Computed values

Ac2CrAlO6 [P4/mmm] by AM05 (remark: not the ground state) => hole mass (harmonic mean over directions) 1.719 m_e, largest spin moment on one atom 2.659 μB
triclinic C24H15F6O8NS8 [P-1] by r²SCAN+rVV10 => hole mass (harmonic mean over directions) 1.800 m_e
triclinic Pb4H6Cl10Si4 [P-1], under uniaxial strain of -3.6% in the [100] direction, other dimensions fixed by DFT-LDA (remark: doubtful) => hole mass (harmonic mean over directions) 4.233 m_e
CuFeBr2I2 [P1], +2% biaxial strain in the (001) plane by HSE03 => hole mass (harmonic mean over directions) 2.397 m_e, largest spin moment on one atom 3.920 μB